{"compound": "wurtzite ZnO", "space_group": "P63mc", "system": "As on Zn's site, charge +2, spin 1/2, about C3v symmetry, nucleus: Zn with 4 O at 1.96 to 2.03 Å, 5.13 Å from the atom with the most spin", "method": "HSE06", "remark": "this charge is never the stable one; the isotropic part lacks core polarization", "zinc-67 hyperfine interaction along the principal axis of weakest coupling [MHz]": 2.86, "⁶⁷Zn principal hyperfine coupling constant (intermediate in magnitude) [MHz]": 2.86, "⁶⁷Zn A-tensor principal value (largest by magnitude) [MHz]": 3.51}
{"compound": "gas-phase EI fragmentation pathway OsO3F2 + e⁻ → OsO2F2 + O⁺ + 2e⁻", "method": "B2GP-PLYP-D3(BJ)//ωB97X-D3(BJ)", "remark": "not checked against measurements", "thermodynamic threshold (T = 0 K) [eV]": 17.62}
{"compound": "isolated Ir adatom at an Cu-alloyed A-type step edge on Ir(111) (Cu in alternate edge sites)", "method": "RPBE", "remark": "the same calculation in r2SCAN+rVV10 missed its lab check on barriers; the added element's arrangement is assumed", "diffusion barrier for hops on the terrace above the step [eV]": 0.555, "E_a for hopping along the step foot [eV]": 1.289, "hopping barrier for interlayer transport down the step, measured from the upper-edge site [eV]": 1.092, "ΔE_ES for the hopping mechanism, E_TS(descent) − E_TS(terrace) [eV]": 0.414, "step-edge exchange barrier for downward transport, referenced to the adatom at the upper edge [eV]": 0.395, "additional step-edge barrier for exchange descent, taken as descent saddle energy minus terrace saddle energy [eV]": -0.283}
{"compound": "low-density amorphous structure of InGaZnO4 at 5.24 grams per cubic centimetre", "system": "hydroxyl's O at interstitial H (charge +1)", "method": "r²SCAN with a full core hole", "remark": "such values missed their lab check; a learned potential made the glass; some sites aren't minima in HSE06; some sites include a lasting rearrangement of the glass", "defect-induced shift of the O K-edge XAS onset for the same atom (highest of 16 sites) [eV]": 2.48, "O K-edge onset shift std. dev. (1σ, 16 sites) [eV]": 0.28, "shift in the O K-edge absorption threshold from that of the same atom with no defect, average of the 3 sites with bonds to 1 gallium and 1 zinc atoms [eV]": 1.65, "shift in the O K-edge absorption threshold from that of the same atom with no defect, average of the 3 sites with bonds to 2 indium and 1 zinc atoms [eV]": 2.20, "shift in the O K-edge absorption threshold from that of the same atom with no defect, average of the 3 sites with bonds to 1 indium and 1 gallium atoms [eV]": 1.96, "shift in the O K-edge absorption threshold from that of the same atom with no defect, average of the 3 sites with bonds to 1 indium and 2 zinc atoms [eV]": 2.20}
{"compound": "gaseous Mo(C2Me2)(CO)5", "system": "C2Me2: 2-butyne", "method": "PBE0-D3(BJ)", "minimum Mo-C distance from the central atom to a ligand [angstrom]": 1.977, "longest center-to-ligand Mo-C distance [angstrom]": 2.476, "IAO charge on the central Mo [e]": 0.28, "central-atom Mo charge from Bader charge analysis [e]": 1.31}
{"compound": "indium zinc oxide (amorphous, 1 In per 1 Zn)", "system": "O atom (of a hydroxyl; neighbours In at 2.16 Å (which has 6 O), In at 2.18 Å (5 O); H at 0.986 Å; 0.99 Å from the defect) at interstitial H (charge -1; as a hydroxyl; nearest metals In at 2.6 Å, In at 2.6 Å, Zn at 2.7 Å, In at 2.7 Å and In at 2.9 Å)", "method": "LAK on r²SCAN geometries", "remark": "such values missed their lab check; a learned potential made the glass; it may ionize in a larger cell; metals trap two of the electrons, and in HSE06 such forms are almost never as stable as charge +1", "¹⁷O QCC (C_Q) [MHz]": 6.85, "asymmetry η_Q of the quadrupole coupling tensor": 0.58}
{"compound": "the reaction CCHCHO* + O* → CCHCO* + OH* on Ru(0001)", "method": "harmonic transition-state theory on RPBE//rev-vdW-DF2", "log10 k_fwd (s⁻¹ per site, unit coverages) at 200 °C": -4.8, "log10 k_fwd (s⁻¹ per site, unit coverages) at 300 °C": -1.7, "log10 k_fwd (s⁻¹ per site, unit coverages) at 400 °C": 0.5, "log10 k_b (s⁻¹ per site, unit coverages) at 300 °C": 3.3}
{"compound": "SiH3Cl adsorbed on bare W(110)", "system": "coverage 0.88 per nm², reacted: split into SiH3 (on W) and Cl (on W), 1 Si-Cl bond opened", "method": "vdW-DF2", "remark": "the same calculation in r2SCAN+rVV10 missed its lab check; other products may be lower", "energy of reactive adsorption from the gas phase, negative for exothermic adsorption [eV]": -2.23}